- H substituting for O in a stack of amorphous HfO₂ sandwiched between TiN(001) electrodes, with 5.2 nm⁻² of excess O, in amorphous HfO₂, 9.5 Å from the outermost electrode layer at interface 1, site with 4 Hf nearest neighbours, areal density 8.6×10¹³ cm⁻²: LAK (remark: one site in one model) charge state adopted at the electrode's Fermi energy 1 e, defect-to-electrode electron transfer (Bader charge analysis) 0.36, net atomic charge of H from Bader analysis -0.68 e